{"formula": "Ba2HfO6Zr", "sg": "P4/mmm", "case": "at 6 GPa", "xc": "vdW-DF", "mean electron effective mass [electron masses]": 0.49}
{"formula": "H2KLiSe2", "sg": "P-4m2", "xc": "DFT (PBEsol)", "mean electron effective mass [electron masses]": 0.37}
{"formula": "Ba3GeS4", "sg": "Pm-3m", "xc": "optB88-vdW", "mean electron effective mass [electron masses]": 0.23}
{"formula": "AlGaPAs", "sg": "Pmc21", "case": "+2.4% shear strain between [001] and [010]", "xc": "DFT (PBEsol)", "mean electron effective mass [electron masses]": 0.23}
{"formula": "As2Rb2Sn", "sg": "Ibam", "case": "on the lattice of Cs2SnAs2", "xc": "r2SCAN meta-GGA", "mean electron effective mass [electron masses]": 0.19}
{"formula": "ordered Al0.8Ga0.2N", "sg": "R3m", "xc": "DFT-LDA", "mean electron effective mass [electron masses]": 0.38}
{"formula": "ordered In0.5Ga0.5S", "sg": "P63mc", "case": "+1.5% biaxial strain in the (0001) plane", "xc": "PBE+D3(BJ)", "mean electron effective mass [electron masses]": 0.15}
{"formula": "LaLuO8Ta2", "sg": "P2", "xc": "DFT (PBE)", "mean electron effective mass [electron masses]": 2.31}